DFT results

Compound & Case & Method & Remark & Change in formation energy at -2% biaxial strain in the (001) plane (charge -2, Fermi level at the valence band top) [meV] \\
\hline
monoclinic zirconia & defect pair of La substituting for Zr and Y substituting for Zr, ground-state structure at each charge state q & HSE06 & the pair may not be bound; it may have changed its form; not checked against measurements & 812 \\